{"compound": "a-HfO₂ on a-SiO₂", "system": "Hf atom (bonded to 7 O at 2.01 to 2.37 Å; 4.6 Å from the defect's centre; 0.3 Å into the amorphous HfO2 from the interface) at interstitial H (charge +1; 1.3 Å into the amorphous HfO2 from the interface) in a stack", "method": "DFT-HSE06", "remark": "one small model of the interface; includes a wider rearrangement of the stack", "ground-state intrinsic atomic orbital charge q_IAO of Hf [e]": 1.64}